Cd₃ZnSSe₃ (space group P3m1, trigonal), arsenic incorporated on the selenium sublattice (AsSe) (site 2 of 3), 1 out of 12 by r²SCAN+D3(BJ) (remark: doubtful: the moment doesn't fit the electron count, so bands are partly filled on this k-mesh) -> net magnetic moment of the simulation cell (spin only) 0.778 Bohr magnetons, largest local magnetic moment (spin contribution) 0.259 Bohr magnetons
Pb₃CdSe₃Te (space group R3m, rhombohedral), neutral lead-on-tellurium antisite (PbTe), 32-atom supercell by r²SCAN (remark: doubtful: two programs disagree under PBEsol) -> net magnetic moment of the simulation cell (spin only) 1.999 Bohr magnetons
scheelite-type LuVO₄, platinum incorporated on the vanadium sublattice (Pt_V), 1 out of 4 by optB88-vdW+U -> net magnetic moment of the simulation cell (spin only) 0.998 Bohr magnetons, largest local magnetic moment (spin contribution) 0.370 Bohr magnetons
Lu₂Si₂O₇ (space group P2₁/m, monoclinic), nitrogen incorporated on the oxygen sublattice (NO) (site 5 of 5), 1 out of 28 by GGA-PBEsol -> net magnetic moment of the simulation cell (spin only) 1 Bohr magnetons, largest local magnetic moment (spin contribution) 0.551 Bohr magnetons
Ag₂HgGeS₃Te (space group Cm, monoclinic), phosphorus incorporated on the tellurium sublattice (PTe), 1 out of 4 by r²SCAN (remark: doubtful: the moment doesn't fit the electron count, so bands are partly filled on this k-mesh) -> net magnetic moment of the simulation cell (spin only) 0.886 Bohr magnetons, largest local magnetic moment (spin contribution) 0.186 Bohr magnetons
fcc Fe (space group Fm-3m), Ge substituting for Fe, 1 in 27 by BEEF-vdW (remark: doubtful) -> net magnetic moment of the simulation cell (spin only) 66.1 Bohr magnetons
Ba₂FeNbO₆ (space group Fm3̄m, cubic), neutral niobium vacancy defect (VNb), 40-atom supercell by r²SCAN (remark: not the ground state) -> net magnetic moment of the simulation cell (spin only) 15 Bohr magnetons, largest local magnetic moment (spin contribution) 3.788 Bohr magnetons
Mg₅CuO₆ (space group C2/m, monoclinic), gold incorporated on the copper sublattice (AuCu), 1 out of 4 by r²SCAN (remark: doubtful: a missing or small moment may come from starting with too little spin, or none) -> net magnetic moment of the simulation cell (spin only) 2 Bohr magnetons
LiLa2CuO2S2 (space group P-4m2), neutral Cu vacancy, 32-atom cell by DSH (remark: doubtful) -> net magnetic moment of the simulation cell (spin only) 0.250 Bohr magnetons, largest local magnetic moment (spin contribution) 0.026 Bohr magnetons
tetragonal SrMoO₄, erbium incorporated on the molybdenum sublattice (ErMo), 1 out of 4 by r²SCAN -> net magnetic moment of the simulation cell (spin only) 6 Bohr magnetons, largest local magnetic moment (spin contribution) 3.121 Bohr magnetons
Ca₂Al₂Se₅ (space group P3̄m1, trigonal), germanium incorporated on the aluminum sublattice (GeAl), 1 out of 8 by rev-vdW-DF2 (remark: doubtful: the moment doesn't fit the electron count, so bands are partly filled on this k-mesh) -> net magnetic moment of the simulation cell (spin only) 0.556 Bohr magnetons, largest local magnetic moment (spin contribution) 0.098 Bohr magnetons
Magnéli phase Ti₆O₁₁, sulfur incorporated on the oxygen sublattice (SO) (site 3 of 11), 1 out of 22 by HSE -> net magnetic moment of the simulation cell (spin only) 4 Bohr magnetons, largest local magnetic moment (spin contribution) 0.760 Bohr magnetons
Ga₇AlTe₂Se₆ (space group P3m1, trigonal), chlorine incorporated on the selenium sublattice (ClSe) (site 5 of 6), 1 out of 18 by DSH (remark: doubtful) -> net magnetic moment of the simulation cell (spin only) 1 Bohr magnetons
CaCr2HfO6 (space group R3), Mn substituting for Cr (site 1 of 2), 1 in 8 by r²SCAN+rVV10 -> net magnetic moment of the simulation cell (spin only) 1 Bohr magnetons, largest local magnetic moment (spin contribution) 3.370 Bohr magnetons
monoclinic Sr₂SiO₄, niobium incorporated on the silicon sublattice (NbSi), 1 out of 4 by TASK -> net magnetic moment of the simulation cell (spin only) 1.001 Bohr magnetons, largest local magnetic moment (spin contribution) 0.591 Bohr magnetons
In6NP4As (space group P3m1), neutral P vacancy (site 1 of 4), 36-atom cell by r²SCAN (remark: doubtful) -> net magnetic moment of the simulation cell (spin only) 0.125 Bohr magnetons, largest local magnetic moment (spin contribution) 0.017 Bohr magnetons
Ca₂SnO₄ (space group Pbam, orthorhombic), niobium incorporated on the tin sublattice (NbSn), 1 out of 4 by MVS -> net magnetic moment of the simulation cell (spin only) 0.997 Bohr magnetons, largest local magnetic moment (spin contribution) 0.723 Bohr magnetons
Zn₂PBr (space group P4̄m2, tetragonal), neutral bromine vacancy defect (VBr), 32-atom supercell by r²SCAN+D3(BJ)-ATM -> net magnetic moment of the simulation cell (spin only) 0.995 Bohr magnetons, largest local magnetic moment (spin contribution) 0.027 Bohr magnetons
orthorhombic PVO₄ (space group Cmcm, orthorhombic), neutral phosphorus-on-vanadium antisite (P_V), 36-atom supercell by r²SCAN+D3(BJ)-ATM (remark: not the ground state) -> net magnetic moment of the simulation cell (spin only) 10 Bohr magnetons, largest local magnetic moment (spin contribution) 1.662 Bohr magnetons
ZrSe₂Br₂ (space group C2/m, monoclinic), sulfur incorporated on the bromine sublattice (SBr), 1 out of 12 by LDA -> net magnetic moment of the simulation cell (spin only) 0.962 Bohr magnetons, largest local magnetic moment (spin contribution) 0.303 Bohr magnetons
zinc-blende CdTe (space group F4̄3m, cubic), silicon incorporated on the tellurium sublattice (SiTe), with 6.25% silicon by r²SCAN (remark: doubtful) -> net magnetic moment of the simulation cell (spin only) 0.250 Bohr magnetons, largest local magnetic moment (spin contribution) 0.034 Bohr magnetons
zinc-blende InP (space group F4̄3m, cubic), molybdenum incorporated on the indium sublattice (MoIn), 1 out of 16 by B1WC (remark: doubtful: a missing or small moment may come from starting with too little spin, or none) -> net magnetic moment of the simulation cell (spin only) 1.005 Bohr magnetons, largest local magnetic moment (spin contribution) 0.728 Bohr magnetons
KMgTlSiTe₄ (space group I222, orthorhombic), phosphorus incorporated on the tellurium sublattice (PTe), 1 out of 16 by r²SCAN+D3(BJ)-ATM -> net magnetic moment of the simulation cell (spin only) 1 Bohr magnetons, largest local magnetic moment (spin contribution) 0.372 Bohr magnetons
Ta₂O₅ (space group Cmmm, orthorhombic), palladium incorporated on the tantalum sublattice (PdTa), with 12.5% palladium by GGA-PBEsol -> net magnetic moment of the simulation cell (spin only) 0.924 Bohr magnetons, largest local magnetic moment (spin contribution) 0.199 Bohr magnetons